DFT results

formula & symmetry & system & theory & result \\
\hline
Hg$_{3}$AsS$_{4}$Cl & P6$_{3}$mc & substitutional Br impurity at the Cl site, 1 in 4 & hybrid DFT (HSE06) & a 7.491 Å; c 9.889 Å; average bond length at the dopant site (3 nearest neighbors) 2.999 Å; relative change in volume per atom 0.835 % \\
lanthanum gold zinc arsenide (LaAuZnAs$_{2}$) & P3m1 & substitutional Cd impurity at the Zn site, 1 in 9 & DFT (r2SCAN) & a 4.353 Å; c 7.003 Å; average bond length at the dopant site (4 nearest neighbors) 2.737 Å; relative change in volume per atom 0.730 % \\
PtBr$_{2}$I$_{2}$ & C2/m & substitutional Cr impurity at the Pt site, 1 in 5 & r2SCAN+D3(BJ) & a 8.297 Å; b 9.106 Å; c 3.961 Å; average bond length at the dopant site (6 nearest neighbors) 2.646 Å; relative change in volume per atom -0.448 % \\
CaPtZnAl$_{2}$ intermetallic & I4mm & substitutional Mg impurity at the Zn site, 1 in 9 & DFT (r2SCAN) & a 4.176 Å; c 11.06 Å; average bond length at the dopant site (5 nearest neighbors) 2.770 Å; relative change in volume per atom 1.151 % \\
indium gold antimonide (InAu$_{5}$Sb$_{2}$) & P2$_{1}$/m & - & DFT (r2SCAN) & a 4.909 Å; b 12.27 Å; c 5.936 Å; D$_{calc}$ 12.62 g/cc; average distance from each atom to its closest neighbor 2.791 Å; cell angle beta (conventional cell) 98.74 ° \\
MnAu$_{5}$Cu$_{2}$ intermetallic & Pbam & - & DFT (r2SCAN) & a 5.622 Å; b 11.27 Å; c 3.997 Å \\
trigonal NbLiO$_{3}$ & - & substitutional Bi impurity at the Nb site, 1 in 8 & DFT (r2SCAN) & a 5.157 Å; c 13.94 Å; average bond length at the dopant site (6 nearest neighbors) 2.093 Å; relative change in volume per atom 1.129 % \\
H$_{2}$NiC$_{2}$N$_{4}$ & Pnnm & substitutional Ga impurity at the Ni site, 1 in 4 & DFT (r2SCAN) & a 6.519 Å; b 8.555 Å; c 3.313 Å; average bond length at the dopant site (6 nearest neighbors) 2.055 Å; relative change in volume per atom 1.964 % \\
Fe$_{2}$Ir intermetallic & C2/m & - & DFT (r2SCAN) & a 9.363 Å; b 2.888 Å; c 6.034 Å; D$_{calc}$ 13.07 g/cc; average distance from each atom to its closest neighbor 2.520 Å; cell angle beta (conventional cell) 108.8 ° \\
Co5Ag2Cu & P3m1 & Cd substituting for Ag (next to 6 Ag and 6 Co), 25% Cd & DFT-PBEsol & a 2.597 Å; c 16.91 Å; average bond length at the dopant site (12 nearest neighbors) 2.693 Å; relative change in volume per atom 0.871 % \\
ordered ScOCl$_{0.5}$Br$_{0.5}$ & Pmm2 & - & HSE06+D3 & a 3.504 Å; b 3.950 Å; c 8.618 Å; D$_{calc}$ 3.303 g/cc; average distance from each atom to its closest neighbor 2.244 Å; mean spacing of neighbouring layers 8.618 Å \\
magnesium indium selenide (MgIn$_{2}$Se$_{4}$) & I-4 & substitutional Hg impurity at the In site (site 1 of 2), 1 in 10 & DFT (r2SCAN) & a 5.891 Å; c 11.62 Å; average bond length at the dopant site (4 nearest neighbors) 2.661 Å; relative change in volume per atom -0.233 % \\
CoPd intermetallic & P-3m1 & - & DFT (r2SCAN) & a 2.659 Å; c 12.83 Å; D$_{calc}$ 10.48 g/cc; average distance from each atom to its closest neighbor 2.550 Å; shortest nearest-neighbor distance 2.480 Å \\
ordered Rb$_{2}$Cd$_{0.5}$Zn$_{0.5}$Sn & C2/m & substitutional In impurity at the Zn site, 1 in 4 & DFT (r2SCAN) & a 8.768 Å; b 11.38 Å; c 6.538 Å; average bond length at the dopant site (2 nearest neighbors) 2.775 Å; relative change in volume per atom -0.057 % \\
yttrium rhodium telluride (Y$_{6}$RhTe$_{2}$) & P31m & - & DFT (r2SCAN) & a 8.370 Å; c 4.009 Å \\
Y2TeSe & P4mm & I substituting for Te, 1 in 8 & DFT (r2SCAN) & a 4.122 Å; c 6.348 Å; average bond length at the dopant site (6 nearest neighbors) 3.127 Å; relative change in volume per atom 0.403 % \\